Computed values

Q: What does r²SCAN give for stannite CdCu2SiTe4 (I-42m)?
A: The crystal density is 5.77 g/cm3, the E_compound − E_competing phases is 10 meV/atom and the atomization energy per atom is 3.06 eV atom⁻¹.
When it is measured, the density is 5.8811 g/cm³ (tetragonal, calculated from X-ray cell).

Task: estimate the r²SCAN result for Zn2CdS3 (C2221).
Answer: crystal density 4.40 g/cm3, E_compound − E_competing phases 13 meV/atom and atomization energy per atom 3.04 eV atom⁻¹

Q: What does r²SCAN give for InNi4Ce (F-43m)?
A: The crystal density is 9.34 g/cm3, the E_compound − E_competing phases is -2 meV/atom, the atomization energy per atom is 4.51 eV atom⁻¹ and the DOS(EF) is 1.10 per eV per atom.

Task: estimate the r²SCAN result for Ba6CaHfB6O18 (R-3).
Answer: crystal density 5.09 g/cm3, E_compound − E_competing phases 0 meV/atom and atomization energy per atom 6.52 eV atom⁻¹

Task: estimate the r2SCAN+rVV10 result for InLa9Te14 (P1).
Answer: crystal density 5.96 g/cm3, E_compound − E_competing phases 85 meV/atom and atomization energy per atom 4.86 eV atom⁻¹

Q: What does r2SCAN+rVV10 give for C49 TiSi2 (Cmcm)?
A: The crystal density is 4.09 g/cm3, the E_compound − E_competing phases is -31 meV/atom, the atomization energy per atom is 5.43 eV atom⁻¹ and the DOS(EF) is 0.24 per eV per atom.
Experimentally, it has a density of 3.9 g/cm³ (C49).

Q: What does r²SCAN give for ZnMgTe2 (P-4m2)?
A: The crystal density is 4.60 g/cm3, the E_compound − E_competing phases is 20 meV/atom and the atomization energy per atom is 2.73 eV atom⁻¹.

Task: estimate the r2SCAN+rVV10 result for GaIn15Sb16 (Cm).
Answer: crystal density 5.65 g/cm3, E_compound − E_competing phases 13 meV/atom and atomization energy per atom 2.91 eV atom⁻¹

Task: estimate the r²SCAN result for CuRhZr2 (Fm-3m).
Answer: crystal density 8.26 g/cm3, E_compound − E_competing phases 84 meV/atom, atomization energy per atom 5.63 eV atom⁻¹ and DOS(EF) 0.87 per eV per atom

Q: What does r2SCAN+U give for ZnCr2O4 (Fd-3m)?
A: The crystal density is 5.36 g/cm3 and the E_compound − E_competing phases is -66 meV/atom.
In the lab, it shows a density of 5.41 g/cm³ (spinel, X-ray density).

Q: What does r2SCAN+rVV10 give for CdMgTeS (P3m1)?
A: The crystal density is 4.33 g/cm3, the E_compound − E_competing phases is 149 meV/atom and the atomization energy per atom is 3.14 eV atom⁻¹.

Q: What does r2SCAN+rVV10 give for ZnBa2Si2O7 (C2/c)?
A: The crystal density is 4.79 g/cm3, the E_compound − E_competing phases is -25 meV/atom and the atomization energy per atom is 6.02 eV atom⁻¹.
In experiments on ZnBa2Si2O7 (C2/c), the density is 4.75 g/cm³ (Eu-doped).

Task: estimate the r²SCAN result for ScCo (Pm-3m).
Answer: crystal density 5.58 g/cm3, E_compound − E_competing phases -77 meV/atom, atomization energy per atom 4.67 eV atom⁻¹ and DOS(EF) 0.28 per eV per atom

Task: estimate the r²SCAN result for In2CdGeN4 (Pmn21).
Answer: crystal density 6.81 g/cm3, E_compound − E_competing phases -3 meV/atom and atomization energy per atom 3.72 eV atom⁻¹

Q: What does r²SCAN give for TaLaCa2O6 (Pc)?
A: The crystal density is 6.04 g/cm3, the E_compound − E_competing phases is -10 meV/atom and the atomization energy per atom is 6.74 eV atom⁻¹.

Task: estimate the r2SCAN+rVV10 result for HgBa2 (I4/mmm).
Answer: crystal density 5.95 g/cm3, E_compound − E_competing phases -35 meV/atom, atomization energy per atom 2.17 eV atom⁻¹ and DOS(EF) 1.00 per eV per atom